DFT results

formula; symmetry; theory; modulus of rigidity [GPa]; Young's modulus [GPa]; negative ratio of transverse to axial strain; theoretical density [g/cm^3]; B [GPa]; elastic anisotropy index Aᵁ
Cu2HfSi2; I4/mmm, No. 139; r²SCAN; 71.3; 186; 0.31; 8.57; 160; 0.09
IrNiTa4; I422, No. 97; r²SCAN; 83.8; 226; 0.35; 16.4; 245; 0.65